Calculations on the band of the rock of CH3 bonded to O (4 modes per cell) at the reacting site after the step Si-H* + SiPh(OMe)3 → Si-SiPh(OMe)2* + MeOH on Si(100)-(2×1), with one H on each dimer atom (1.2 nm² cell) with r2SCAN+rVV10 (remark: the product may have lower forms) yield a harmonic frequency ω of the band's lowest-frequency mode of 1168 1/cm and a ν̃_harm of the band's highest-wavenumber component of 1197 1/cm.
Calculations on the band of the O-H stretch of weakly hydrogen-bonded OH bonded to Si (4 modes per cell) at the reacting site before the step O-MoOCl3* + NH3 → O-MoOCl2(NH2)* + HCl (earlier: MoOCl4 binds at O-H and loses Cl as HCl) on alpha-cristobalite SiO2 (101) surface carrying 4.9 × 10¹⁴ single silanols/cm² (cell covering 1.6 square nanometres) with r2SCAN+rVV10 (remark: such values missed their lab check in r2SCAN+rVV10) yield a harmonic frequency ω of the band's lowest-frequency mode of 3729 1/cm, a ν̃_harm of the band's highest-wavenumber component of 3792 1/cm, a harmonic infrared absorption frequency for surface-normal polarisation of 3777 1/cm and a harmonic IR band position for light polarized parallel to the surface of 3746 1/cm.
Calculations on the band of the rock of CH3 bonded to C (mixed with the twist of CH2 bonded to C and Ga; bend of OH bonded to Ga and Hf; 4 modes per cell) at the reacting site after the step O-H* + GaEt3 → O-GaEt2* + C2H6 on hydroxylated m-HfO2(-111) with 2.3 terminal and 2.3 bridging OH groups per nm² (cell covering 1.3 square nanometres) with r2SCAN+rVV10 (remark: such values missed their lab check in r2SCAN+rVV10; the product may have lower forms) yield a harmonic frequency ω of the band's lowest-frequency mode of 907 1/cm and a ν̃_harm of the band's highest-wavenumber component of 976 1/cm.